1. amorphous HfO2 with 6.7 OH per nm², reaction Hf(NMe2)4 → HfC8H24N4(H)* (in which the surface's O-H bond parts, with what it took from the surface in brackets; Hf(NMe2)4 = tetrakis(dimethylamido)hafnium) at a full inhibitor layer of butyltrihydroxysilane (bound by Si(nBu)(OH)3 + OH* → SiC4H11O3* + H2O; 4.2 per nm²), less one molecule per cell,, 1.19 nm² cell, gas at 10 Pa: transition-state theory on HSE06-D3(BJ)//r²SCAN+rVV10 (remark: not checked against measurements; from a constrained structure, not a true saddle; one patch of a glass that a learned potential made; the product can fall back, so it assumes a further step that takes 1 s; the reference layer relaxed to a lower form; with estimated vibrations) log10 of the net rate per site in s⁻¹, ignoring competing reactions (150 °C) -4.8, log10 of the net rate per site in s⁻¹, ignoring competing reactions (250 °C) -7.8, log10 of the net rate per site in s⁻¹, ignoring competing reactions (350 °C) -9.9